First-principles data

Formula & Symmetry & System & Functional & Remark & Result \\
\hline
Cr3Si-type Mo$_3$Al & - & - & GGA-PBEsol & - & density of states N(E) averaged over approximately E$_F$ ± 0.4 eV 0.431 states/eV per atom; G$_{VRH}$ 130.4 GPa; E$_{VRH}$ 331.4 GPa; elastic modulus C$_{11}$ 461.9 GPa; elastic modulus C$_{12}$ 129.8 GPa; elastic modulus C$_{44}$ 110.9 GPa \\
HfZr$_2$Ti$_3$N$_6$ & #12 & - & r²SCAN & - & density of states N(E) averaged over approximately E$_F$ ± 0.4 eV 0.387 states/eV per atom; highest Gamma-point phonon wavenumber of the calculated cell 545.1 cm⁻¹; E$_{mix}$ (ref. HfTiN$_2$ and ZrTiN$_2$, both R$\bar{3}$m) -0.108 meV/atom \\
Mg$_3$WP$_3$ & #63 & - & HSE & - & density of states N(E) averaged over approximately E$_F$ ± 0.4 eV 0.196 states/eV per atom \\
Ti$_3$Ta$_3$C$_2$N$_4$ & #156 & cell parameters taken from Ti$_3$V$_3$C$_2$N$_4$ & optPBE-vdW & - & density of states N(E) averaged over approximately E$_F$ ± 0.4 eV 0.343 states/eV per atom \\
Ca$_3$LaFe$_4$C$_4$ & #107 & - & r²SCAN & - & density of states N(E) averaged over approximately E$_F$ ± 0.4 eV 0.713 states/eV per atom; highest Gamma-point phonon wavenumber of the calculated cell 632.9 cm⁻¹; E$_{mix}$ (ref. CaFeC and LaFeC, both P4/nmm) 7.751 meV/atom \\
NbRu$_3$ & #166 & - & HSEsol & - & density of states N(E) averaged over approximately E$_F$ ± 0.4 eV 0.853 states/eV per atom \\
TiSe & #221 & - & LDA & - & density of states N(E) averaged over approximately E$_F$ ± 0.4 eV 0.833 states/eV per atom \\
CrFePd$_8$Au$_2$ & #69 & - & r²SCAN & not the ground state & density of states N(E) averaged over approximately E$_F$ ± 0.4 eV 0.902 states/eV per atom; spin polarization near the Fermi level 7.68 %; highest Gamma-point phonon wavenumber of the calculated cell 237.9 cm⁻¹; largest single-site spin moment (m$_{max}$) 3.591 μB; E$_{mix}$ (ref. FePd$_4$Au and CrPd$_4$Au, both Pmmm) 7.793 meV/atom \\
Si$_4$Ge$_3$C & #215 & - & LDA & - & density of states N(E) averaged over approximately E$_F$ ± 0.4 eV 0.094 states/eV per atom; E$_{mix}$ (ref. SiC and SiGe, both F$\bar{4}$3m) 265.2 meV/atom \\
TaWV2S8 & P3m1 & - & LDA & - & density of states N(E) averaged over approximately E$_F$ ± 0.4 eV 0.571 states/eV per atom; largest single-site spin moment (m$_{max}$) 0.000 μB \\
HfTaN & #129 & - & GGA-PBEsol & - & density of states N(E) averaged over approximately E$_F$ ± 0.4 eV 0.451 states/eV per atom; highest Gamma-point phonon wavenumber of the calculated cell 594.6 cm⁻¹ \\
Ba$_2$MgCdPt$_4$In$_2$ & #21 & - & HSE & - & density of states N(E) averaged over approximately E$_F$ ± 0.4 eV 0.407 states/eV per atom; G$_{VRH}$ 20.36 GPa; E$_{VRH}$ 56.00 GPa; highest Gamma-point phonon wavenumber of the calculated cell 243.9 cm⁻¹; E$_{mix}$ (ref. BaMgPt$_2$In and BaCdPt$_2$In, both I$\bar{4}$m2) -2.679 meV/atom; polycrystalline Poisson's ratio ν (Hill average) 0.375 \\